1. BaSrInNbO6 (space group F-43m): DFT (r2SCAN) crystal density 6.27 g cm⁻³, energy relative to competing phases 23 meV atom⁻¹, E_coh 5.83 eV per atom
2. Sr2FeAl3O8 (space group P2_1): r2SCAN+U crystal density 3.71 g cm⁻³, energy relative to competing phases 22 meV atom⁻¹
3. NaInSn2 (space group P2_12_12_1): DFT (r2SCAN) crystal density 5.20 g cm⁻³, energy relative to competing phases 3 meV atom⁻¹, E_coh 2.70 eV per atom
4. Ti4SnC3 (space group P6_3/mmc): r2SCAN+rVV10 crystal density 5.80 g cm⁻³, energy relative to competing phases 1 meV atom⁻¹, E_coh 6.73 eV per atom, DOS at EF 0.32 per eV per atom
5. FeNi15Sb4 (space group P2_1/m): DFT (r2SCAN) crystal density 9.67 g cm⁻³, energy relative to competing phases 49 meV atom⁻¹, E_coh 4.31 eV per atom, DOS at EF 0.71 per eV per atom
6. Lu3Pt5 (space group P-62m): DFT (r2SCAN) crystal density 16.20 g cm⁻³, energy relative to competing phases -8 meV atom⁻¹, E_coh 6.44 eV per atom, DOS at EF 0.34 per eV per atom
7. thortveitite-type Ni2As2O7: DFT (r2SCAN) crystal density 4.97 g cm⁻³, energy relative to competing phases 38 meV atom⁻¹, E_coh 4.45 eV per atom
8. MgSb4Se7 (space group C2/m): r2SCAN+rVV10 crystal density 5.48 g cm⁻³, energy relative to competing phases 13 meV atom⁻¹, E_coh 3.13 eV per atom
9. Sc2InS (space group P63/mmc): r2SCAN+rVV10 crystal density 4.74 g cm⁻³, energy relative to competing phases 19 meV atom⁻¹, E_coh 4.89 eV per atom, DOS at EF 0.50 per eV per atom
10. Na2Pt3Ga5 (space group Ibam): DFT (r2SCAN) crystal density 8.96 g cm⁻³, energy relative to competing phases 17 meV atom⁻¹, E_coh 3.90 eV per atom, DOS at EF 0.32 per eV per atom
11. La8TaV7O32 (space group P1): hybrid DFT (HSE06) crystal density 5.33 g cm⁻³, energy relative to competing phases 41 meV atom⁻¹
12. BaInBi (space group Pnma): r2SCAN+rVV10 crystal density 6.78 g cm⁻³, energy relative to competing phases 4 meV atom⁻¹, E_coh 3.28 eV per atom, DOS at EF 0.14 per eV per atom